First-principles data

## InAg₂PtSc₄ in R3̄m
r²SCAN results
mean Bader basin volume (Sc): 11.8 Å³
mean Bader basin volume (Pt): 31.9 Å³
mean Bader basin volume (Ag): 25.8 Å³
mean Bader basin volume (In): 28.8 Å³

## Mg2Pt5In in Pbam
r²SCAN results
resistivity times mean free path along worst axis: 20.9 ×10⁻¹⁶ Ω m²